First-principles data

orthorhombic YRhTe (space group Pnma, No. 62) | r²SCAN | E_f: -1.11 eV per atom
hexagonal Fe3Be2Ge (space group P6/mmm, No. 191) | r²SCAN | E_f: 0.23 eV per atom
tetragonal ThFe2B2 (space group I4/mmm, No. 139) | GGA-PBE | E_f: -0.43 eV per atom
orthorhombic Mg5In2 (space group Ibam, No. 72) | r²SCAN | E_f: -0.12 eV per atom
cubic Mn2SiO4 (space group Fd-3m, No. 227) | r²SCAN | E_f: -2.36 eV per atom [measured: Mn2SiO4 (Pnma): formation enthalpy = -1730.5 kJ/mol (298 K)]
monoclinic NaCoGe2O6 (space group C2/c, No. 15) | r2SCAN+rVV10 | E_f: -1.74 eV per atom
cubic CaCu3Co4O12 (space group Im-3, No. 204) | r²SCAN | E_f: -1.27 eV per atom
trigonal TlBe2I5 (space group P31m, No. 157) | GGA-PBE | E_f: -0.57 eV per atom
orthorhombic Rb5Mn6F17 (space group Cmmm, No. 65) | r2SCAN+U | E_f: -3.02 eV per atom
AlAsO4 (space group Cmmm) | GGA-PBE | E_f: -1.91 eV per atom [measured: AlAsO4 (P3121): formation enthalpy = -1431.1 kJ/mol (298.15 K)]
triclinic LuMoO4Cl (space group P-1, No. 2) | r²SCAN | E_f: -2.70 eV per atom
C14 Laves phase KAu2 (space group P63/mmc) | r²SCAN | E_f: -0.34 eV per atom
monoclinic Gd2Mo2C3 (space group C2/m, No. 12) | GGA-PBE | E_f: -0.32 eV per atom
monoclinic CaAlH5 (space group C2/c, No. 15) | r²SCAN | E_f: -0.31 eV per atom
cubic EuPb3 (space group Pm-3m, No. 221) | r2SCAN+rVV10 | E_f: -0.51 eV per atom [measured: formation enthalpy = -41.94 kcal/mol (AuCu3 type, 298 K, DTA)]
ZrH (space group R-3) | r²SCAN | E_f: -0.42 eV per atom
Mn7Fe2Sb8 (space group Cm) | r²SCAN | E_f: -0.12 eV per atom
Be6B2O9 (space group C2) | r²SCAN | E_f: -2.81 eV per atom
Cs2ScInBr6 (space group Fm-3m) | r²SCAN | E_f: -1.79 eV per atom
cubic K6HgCl8 (space group Fm-3m, No. 225) | r2SCAN+rVV10 | E_f: -2.00 eV per atom
triclinic S8I (space group P-1, No. 2) | r2SCAN+rVV10 | E_f: 0.02 eV per atom
orthorhombic MnPt2 (space group Pnma, No. 62) | r²SCAN | E_f: -0.59 eV per atom
orthorhombic Rb2AgI3 (space group Pnma, No. 62) | HSEsol | E_f: -1.23 eV per atom
tetragonal LiCa4Ge3 (space group I4/mcm, No. 140) | r²SCAN | E_f: -0.65 eV per atom